intermetallic WNi3 (space group Pm-3m) / MACE-MPA-0 (machine-learned potential) (remark: without LO-TO splitting) / highest-frequency Γ mode without LO–TO splitting 214 1/cm
magnesium zinc sulfide Mg3Zn4S7 (space group R3m) / r2SCAN (remark: without LO-TO splitting) / highest-frequency Γ mode without LO–TO splitting 419 1/cm
Hf6PtAl2 (space group P-62m), at 6 GPa / PBEsol (remark: without LO-TO splitting) / highest-frequency Γ mode without LO–TO splitting 336 1/cm
D03 Fe3Si, -1.2% [110] uniaxial strain / r2SCAN (remark: without LO-TO splitting) / highest-frequency Γ mode without LO–TO splitting 355 1/cm